Simulation summary

Within PBE0, perovskite NiKF3 (ε_biax = +1.5% in the (001) plane) (remark: not the ground state) is found to have a calculated band gap of 5.91 eV. In experiments on unstrained NiKF3 (cubic perovskite, Pm-3m), the band gap is 6.2 eV (approximate value).
In2YN3 (No. 164) was studied in LDA, where its electron effective mass equals 0.12 m_0.
Fe3Co2Ni7 (Pmm2) (+1.2% biaxial strain in the (001) plane) was studied in MACE-MPA-0 (machine-learned potential), where its E_strain equals 2.429 meV per atom and its average of the two in-plane principal stresses (tension taken as positive) equals 2.806 GPa.
CuLi3F6 (No. 148) was studied in LAK, where its total magnetic moment per atom equals 0.20 μ_B/atom.
Within LDA, AlGaN2 (No. 160) is found to have a calculated minimum direct band gap of 2.885 eV.
Within PET-OMat-S (machine-learned potential), Ge7C5 (R3) is found to have a softest optical mode frequency at q = 0 (negative if unstable) of 106.1 cm^-1.
Within PBE, K2AuInI6 (P4/mmm) (remark: doubtful) is found to have a DOS near E_F (about ±0.2 eV) of 0.112 states/eV per atom.
Within BLYP, MoHfN2 (No. 187) (ε_biax = +2% in the (0001) plane) is found to have a calculated band gap of 0.00 eV.